Task: estimate the HSE06 on r2SCAN+rVV10 geometries result for the AbA–BcB stacking of bilayer MoSSe with its S-Mo-Se sheets in S-to-S contact (1 GPa pressure applied perpendicular to the layers, first letter is the lowest site, anion sites in capitals) (remark: not checked against measurements).
Answer: VB1–VB2 splitting at K 80 meV and site-averaged interlayer electrostatic potential difference φ_upper − φ_lower -75.0 mV